Simulation summary

With r2SCAN, we obtain for cleavage fracture on (101) planes in Ga2O3 (C2/m, no. 12) (β-gallia-type structure, axes b < c < a, β = 104°, a corrugated cut whose sides interlock by 1.27 Å, with Ga outermost on both sides) (remark: this cut was chosen for its relaxed work, and a flat one may break fewer bonds; on a k-mesh that may miss the band edges) a computed energy gap Eg after rigid separation to a large distance of 0.00 eV. With HSE06 on r2SCAN geometries, we obtain for InAs (F-43m, no. 216) (in compression along [110], other stresses relaxed) (remark: past the first instability in r2SCAN; on a coarse k-mesh that may miss the band edges) an Eg at the highest stress reached with r2SCAN of 0.00 eV. Calculations on TiO2 (I41/amd) (anatase structure, in shear on (001) along [010], other stresses relaxed) with r2SCAN (remark: on a k-mesh that may miss the band edges) yield a computed bandgap under a shear strain of 0% of 2.56 eV, a computed bandgap under a shear strain of 1.4% of 2.56 eV, a computed bandgap under a shear strain of 3.5% of 2.57 eV, a computed bandgap under a shear strain of 7% of 2.61 eV, a computed bandgap under a shear strain of 10.5% of 2.71 eV and a computed bandgap under a shear strain of 14% of 2.93 eV. With HSE06 on r2SCAN geometries, we obtain for SiO2 (P3121, no. 152) (α-quartz structure, in shear on (0001) along [-12-10], other stresses relaxed) (remark: the indices depend on the axes' setting, which may be turned 180° about c from the usual one; past the first instability in r2SCAN; on a coarse k-mesh that may miss the band edges) a band gap (at r2SCAN's first peak of stress) of 7.41 eV. Calculations on GaSb (F-43m, no. 216) (under a constant hydrostatic pressure of 4 GPa, in tension along [111], other stresses relaxed, stress and strain counted from the hydrostatic state) with HSE06 on r2SCAN geometries (remark: on a coarse k-mesh that may miss the band edges) yield an Eg at the highest stress reached with r2SCAN of 0.00 eV. With HSE06 on r2SCAN geometries, we obtain for LiTaO3 (R3c, no. 161) (LiNbO3-type structure, in biaxial tension in (0001), equal strains in the plane, free along its normal) (remark: the structure may change to another form before the highest stress; past the first instability in r2SCAN; on a coarse k-mesh that may miss the band edges) an Eg at the highest stress reached with r2SCAN of 3.92 eV. Calculations on CuI (F-43m) (in shear on (111) along [1-10], other stresses relaxed) with HSE06 on r2SCAN geometries (remark: on a coarse k-mesh that may miss the band edges) yield an Eg at the highest stress reached with r2SCAN of 2.46 eV.